1. MoN (P6_3/mmc, no. 194), O_N center, 1 of 16 replaced: PW91 (remark: doubtful: it includes the strain energy of another functional's geometry) substitution energy -0.59 eV